First-principles data

We ran r2SCAN on FeRh2Pd in P4/mmm and found that its density is 11.10 g/cm³, its cohesive energy is 4.99 eV/atom and its states at Fermi level is 0.735 per eV per atom.